Simulation summary

[PBEsol] Sr2Al3Ge (Pmm2): bulk modulus K = 47 GPa
[PBEsol] Cu3 O1 Rb1 Se1 (#156) (remark: doubtful): static dielectric constant ε0 = 8.3